DFT results

When SrZnMnP₂O₈ (P1̄, triclinic) is calculated with r2SCAN+U, the convex hull distance ΔE_hull is 14 meV/atom and the theoretical density is 4.16 g/cc. We ran r2SCAN meta-GGA on AlCu₂F₆ (Pnnm, orthorhombic) and found that its K0 is 51 GPa. When Al₃IrY₄ (Pmm2, orthorhombic) is calculated with r2SCAN meta-GGA, the K0 is 70 GPa. We ran r2SCAN with spin–orbit coupling on Cs6ICl5 (C2/m) and found that its hole-band spin splitting is 0.00 meV, its linear-in-k valence-band spin-splitting parameter is 0.00 eV Å, its conduction-band spin splitting Δc is 0.00 meV and its k-linear conduction-band spin-splitting coefficient is 0.00 eV Å. When ZnAu₆ (R3̄m, rhombohedral) is calculated with r2SCAN meta-GGA (remark: elastically unstable), the theoretical density is 17.3 g/cc. When PrCdAsO (P4/nmm) is calculated with HSE06 hybrid DFT (remark: 4f levels left out), the calculated min. direct gap is 1.71 eV. When BiYO₄ (P2₁/c, monoclinic) is calculated with r2SCAN meta-GGA, the elastic constant C44 is 72.2 GPa, the elastic constant C55 is 61.8 GPa, the elastic constant C66 is 25.0 GPa, the elastic constant C15 is 29.5 GPa, the elastic constant C25 is 23.5 GPa and the elastic constant C35 is 10.4 GPa. When ordered Hf₂In₂.₅Al₀.₅ (P4/m, tetragonal) is calculated with r2SCAN meta-GGA, the mean atomic volume is 21.0 Å3/atom.